First-principles data

With r2SCAN+rVV10, we obtain for Co1 Sn1 Zn2 (space group No. 136) a density ρ of 7.67 g/cm3, an E_compound − E_competing phases of 133 meV/atom, a cohesive energy of 2.88 eV per atom and a DOS at the Fermi level of 0.20 per eV per atom.
With vdW-DF-cx, we obtain for Ga1 Se1 (space group No. 31) a density ρ of 5.09 g/cm3 and an E_compound − E_competing phases of 56 meV/atom. Measurements on Ga1 Se1 (hexagonal, P63/mmc) find a density of 5.03 g/cm³.
Calculations on Mg1 O3 Ta1 (space group No. 2) (non-spin-polarized) with r²SCAN yield a density ρ of 7.60 g/cm3 and a cohesive energy of 6.53 eV per atom.
Calculations on BaGa3SbO5 (space group P21) with r²SCAN yield a density ρ of 5.63 g/cm3, an E_compound − E_competing phases of 74 meV/atom, a cohesive energy of 4.74 eV per atom and a DOS at the Fermi level of 0.03 per eV per atom.
With r²SCAN, we obtain for Cu2 O6 W1 (space group No. 70) a density ρ of 6.50 g/cm3, an E_compound − E_competing phases of 208 meV/atom and a cohesive energy of 4.81 eV per atom.
Calculations on B3 H16 P3 Si3 (space group No. 24) with r²SCAN yield a density ρ of 0.36 g/cm3, an E_compound − E_competing phases of 35 meV/atom and a cohesive energy of 3.30 eV per atom.
With r²SCAN, we obtain for B1 Re1 Ta1 (space group No. 63) a density ρ of 16.89 g/cm3, an E_compound − E_competing phases of 88 meV/atom, a cohesive energy of 7.79 eV per atom and a DOS at the Fermi level of 0.52 per eV per atom.
Calculations on Cr1 Se2 Ti1 (space group No. 164) with r²SCAN yield a density ρ of 5.72 g/cm3, an E_compound − E_competing phases of 80 meV/atom, a cohesive energy of 4.27 eV per atom and a DOS at the Fermi level of 0.39 per eV per atom.
With r²SCAN, we obtain for TiMo (space group Pm-3m) a density ρ of 7.62 g/cm3, an E_compound − E_competing phases of 115 meV/atom, a cohesive energy of 5.16 eV per atom and a DOS at the Fermi level of 1.81 per eV per atom.
With r²SCAN, we obtain for N3 Nb1 Sn1 Sr1 (space group No. 129) a density ρ of 5.77 g/cm3, an E_compound − E_competing phases of 26 meV/atom and a cohesive energy of 5.17 eV per atom.
With r²SCAN, we obtain for Mn4 Ti1 W3 (space group No. 115) a density ρ of 11.53 g/cm3, an E_compound − E_competing phases of 179 meV/atom, a cohesive energy of 5.06 eV per atom and a DOS at the Fermi level of 0.60 per eV per atom.
With r²SCAN, we obtain for Ca2RuIn (space group R-3m) a density ρ of 4.60 g/cm3, an E_compound − E_competing phases of 80 meV/atom, a cohesive energy of 3.49 eV per atom and a DOS at the Fermi level of 0.96 per eV per atom.